Ni₄PdPt₄ (space group I4/mmm, No. 139) was studied in r2SCAN meta-GGA, where its interband imaginary permittivity ε″ at 0.5 eV equals 92, its interband imaginary permittivity ε″ at 0.75 eV equals 52, its interband imaginary permittivity ε″ at 1 eV equals 45, its interband imaginary permittivity ε″ at 1.25 eV equals 40, its interband imaginary permittivity ε″ at 1.5 eV equals 35 and its interband imaginary permittivity ε″ at 2 eV equals 22.

Within r2SCAN meta-GGA, SrCa₂Pd₂ (space group P4/mbm, No. 127) is found to have an interband imaginary permittivity ε″ at 0.5 eV of 62, an interband imaginary permittivity ε″ at 0.75 eV of 32, an interband imaginary permittivity ε″ at 1 eV of 36, an interband imaginary permittivity ε″ at 1.25 eV of 36, an interband imaginary permittivity ε″ at 1.5 eV of 22 and an interband imaginary permittivity ε″ at 2 eV of 10.

LaIr₂B₂N (space group I4/mmm, No. 139) was studied in r2SCAN meta-GGA, where its interband imaginary permittivity ε″ at 3 eV equals 16 and its interband imaginary permittivity ε″ at 5 eV equals 9.2.

SrPd₃Bi₂ (space group C2/m, No. 12) was studied in r2SCAN meta-GGA, where its interband imaginary permittivity ε″ at 3 eV equals 11 and its interband imaginary permittivity ε″ at 5 eV equals 6.6.

Within r2SCAN meta-GGA, CaPdPt₂B (space group P4/mmm, No. 123) is found to have an interband imaginary permittivity ε″ at 3 eV of 8.2 and an interband imaginary permittivity ε″ at 5 eV of 4.7.

ScRuPtAl (space group F-43m, No. 216) was studied in r2SCAN meta-GGA, where its interband imaginary permittivity ε″ at 3 eV equals 13 and its interband imaginary permittivity ε″ at 5 eV equals 14.

NiCuAl (space group P63/mmc) was studied in r2SCAN meta-GGA, where its interband imaginary permittivity ε″ at 3 eV equals 11 and its interband imaginary permittivity ε″ at 5 eV equals 8.5.

Y5CuGa4 (space group P4/mmm) was studied in r2SCAN meta-GGA, where its interband imaginary permittivity ε″ at 3 eV equals 14 and its interband imaginary permittivity ε″ at 5 eV equals 5.7.

Within r2SCAN meta-GGA, TiNbGaAl (space group Pmmm) is found to have an interband imaginary permittivity ε″ at 0.5 eV of 45, an interband imaginary permittivity ε″ at 0.75 eV of 46, an interband imaginary permittivity ε″ at 1 eV of 37, an interband imaginary permittivity ε″ at 1.25 eV of 28, an interband imaginary permittivity ε″ at 1.5 eV of 21 and an interband imaginary permittivity ε″ at 2 eV of 15.

Sr₂Rh₅Sn₄ (space group Fmmm, No. 69) was studied in r2SCAN meta-GGA, where its interband imaginary permittivity ε″ at 0.5 eV equals 59, its interband imaginary permittivity ε″ at 0.75 eV equals 52, its interband imaginary permittivity ε″ at 1 eV equals 30, its interband imaginary permittivity ε″ at 1.25 eV equals 18, its interband imaginary permittivity ε″ at 1.5 eV equals 15 and its interband imaginary permittivity ε″ at 2 eV equals 12.

Hf₆RuRh₅ (space group Cmmm, No. 65) was studied in r2SCAN meta-GGA, where its interband imaginary permittivity ε″ at 0.5 eV equals 56, its interband imaginary permittivity ε″ at 0.75 eV equals 23, its interband imaginary permittivity ε″ at 1 eV equals 12, its interband imaginary permittivity ε″ at 1.25 eV equals 11, its interband imaginary permittivity ε″ at 1.5 eV equals 12 and its interband imaginary permittivity ε″ at 2 eV equals 8.2.

CaLaPd₈B₂ (space group P6/mmm, No. 191) was studied in r2SCAN meta-GGA, where its interband imaginary permittivity ε″ at 3 eV equals 13 and its interband imaginary permittivity ε″ at 5 eV equals 6.1.

CaLaY₂Bi₄ (space group P2/m, No. 10) was studied in r²SCAN+rVV10, where its interband imaginary permittivity ε″ at 3 eV equals 8.3 and its interband imaginary permittivity ε″ at 5 eV equals 8.9.

Within r2SCAN meta-GGA, LaCu₂Zn (space group R3m, No. 160) is found to have an interband imaginary permittivity ε″ at 0.5 eV of 63, an interband imaginary permittivity ε″ at 0.75 eV of 44, an interband imaginary permittivity ε″ at 1 eV of 36, an interband imaginary permittivity ε″ at 1.25 eV of 29, an interband imaginary permittivity ε″ at 1.5 eV of 22 and an interband imaginary permittivity ε″ at 2 eV of 13.

Within r2SCAN meta-GGA, HfPd6Al5 (space group Immm) is found to have an interband imaginary permittivity ε″ at 0.5 eV of 84, an interband imaginary permittivity ε″ at 0.75 eV of 45, an interband imaginary permittivity ε″ at 1 eV of 32, an interband imaginary permittivity ε″ at 1.25 eV of 19, an interband imaginary permittivity ε″ at 1.5 eV of 17 and an interband imaginary permittivity ε″ at 2 eV of 14.

BaAu₂Bi₂ (space group P2₁/m, No. 11) was studied in r²SCAN+rVV10, where its interband imaginary permittivity ε″ at 0.5 eV equals 38, its interband imaginary permittivity ε″ at 0.75 eV equals 27, its interband imaginary permittivity ε″ at 1 eV equals 20, its interband imaginary permittivity ε″ at 1.25 eV equals 20, its interband imaginary permittivity ε″ at 1.5 eV equals 23 and its interband imaginary permittivity ε″ at 2 eV equals 16.

Within r2SCAN meta-GGA, Y3Pd8Au (space group R3m) is found to have an interband imaginary permittivity ε″ at 0.5 eV of 67, an interband imaginary permittivity ε″ at 0.75 eV of 56, an interband imaginary permittivity ε″ at 1 eV of 42, an interband imaginary permittivity ε″ at 1.25 eV of 34, an interband imaginary permittivity ε″ at 1.5 eV of 23 and an interband imaginary permittivity ε″ at 2 eV of 21.

BaSrLa₂Se₄ (space group P2/m, No. 10) was studied in r²SCAN+rVV10, where its interband imaginary permittivity ε″ at 3 eV equals 0.52 and its interband imaginary permittivity ε″ at 5 eV equals 6.7.

Within r2SCAN meta-GGA, Pt₂FeAl (space group P4/mmm, No. 123) is found to have an interband imaginary permittivity ε″ at 0.5 eV of 34, an interband imaginary permittivity ε″ at 0.75 eV of 44, an interband imaginary permittivity ε″ at 1 eV of 48, an interband imaginary permittivity ε″ at 1.25 eV of 44, an interband imaginary permittivity ε″ at 1.5 eV of 35 and an interband imaginary permittivity ε″ at 2 eV of 23.

Within r2SCAN meta-GGA, HfZrGa₂ (space group I4₁md, No. 109) is found to have an interband imaginary permittivity ε″ at 0.5 eV of 50, an interband imaginary permittivity ε″ at 0.75 eV of 27, an interband imaginary permittivity ε″ at 1 eV of 30, an interband imaginary permittivity ε″ at 1.25 eV of 26, an interband imaginary permittivity ε″ at 1.5 eV of 25 and an interband imaginary permittivity ε″ at 2 eV of 13.

BaPt₄In (space group F-43m, No. 216) was studied in r2SCAN meta-GGA, where its interband imaginary permittivity ε″ at 3 eV equals 16 and its interband imaginary permittivity ε″ at 5 eV equals 7.0.

Within r²SCAN+rVV10, As₈Te₉ (space group R-3m, No. 166) is found to have an interband imaginary permittivity ε″ at 0.5 eV of 31, an interband imaginary permittivity ε″ at 0.75 eV of 46, an interband imaginary permittivity ε″ at 1 eV of 65, an interband imaginary permittivity ε″ at 1.25 eV of 74, an interband imaginary permittivity ε″ at 1.5 eV of 85 and an interband imaginary permittivity ε″ at 2 eV of 61.

BaIr2GaGe (space group P4/nmm) was studied in r2SCAN meta-GGA, where its interband imaginary permittivity ε″ at 0.5 eV equals 47, its interband imaginary permittivity ε″ at 0.75 eV equals 45, its interband imaginary permittivity ε″ at 1 eV equals 26, its interband imaginary permittivity ε″ at 1.25 eV equals 21, its interband imaginary permittivity ε″ at 1.5 eV equals 22 and its interband imaginary permittivity ε″ at 2 eV equals 18.

SrCdInGa₂ (space group I-4m2, No. 119) was studied in r2SCAN meta-GGA, where its interband imaginary permittivity ε″ at 0.5 eV equals 24, its interband imaginary permittivity ε″ at 0.75 eV equals 20, its interband imaginary permittivity ε″ at 1 eV equals 24, its interband imaginary permittivity ε″ at 1.25 eV equals 25, its interband imaginary permittivity ε″ at 1.5 eV equals 22 and its interband imaginary permittivity ε″ at 2 eV equals 27.